Task: estimate the r2SCAN meta-GGA result for beta-Al$_2$TiO$_5$ (No. 63).
Answer: one-dimensional rms displacement of Al atoms at 0 K 0.043 Å, one-dimensional rms displacement of Ti atoms at 0 K 0.036 Å and one-dimensional rms displacement of O atoms at 0 K 0.052 Å